First-principles data

At the r²SCAN level, Cu substituting for Cd (site 1 of 3) in Mg2Cd3ZnS6 (space group P3m1) (1 in 12) (remark: doubtful: the moment doesn't fit the electron count, so bands are partly filled on this k-mesh) shows a M_tot per cell of 0.782 μ_B and a largest on-site spin moment of 0.358 μ_B.

According to vdW-DF-cx, the Bi_Ti defect (11-fold site) in omega-phase titanium (1 in 36) has a density of states within about 0.4 eV of the Fermi energy of 1.253 states/eV per atom.

According to vdW-DF3-opt1, Ta2WB2 (space group P4/mbm) (remark: doubtful: it includes the strain energy of another functional's geometry) has a formation energy of -0.7 eV atom⁻¹.

According to HISS, Y8As4PSe3 (space group R-3m) has a density of states within about 0.4 eV of the Fermi energy of 0.246 states/eV per atom.

According to HSE, the Ti_Nb defect (next to 2 Al, 6 Mo and 6 Nb) in Nb6Mo5Al (space group C2/m) (1 in 12) has a density of states within about 0.4 eV of the Fermi energy of 0.538 states/eV per atom.

At the r²SCAN level, Li substituting for Al in hcp Al (space group P63/mmc) (2.78% Li) (remark: doubtful) shows a density of states within about 0.4 eV of the Fermi energy of 0.352 states/eV per atom.

At the MS-PBEl level, YWN3 (space group C2/m) (remark: doubtful) shows a reciprocal of the direction-averaged inverse hole effective mass of 1.360 mₑ.

At the MVS level, a (0001) film of CoNi2 (about 12 Å thick ({111} on the underlying cubic axes)) shows a density of states within about 0.2 eV of the Fermi energy of 1.140 states/eV per atom, a spin polarization around the Fermi energy of -76.05 % and a largest on-site spin moment of 1.925 μ_B.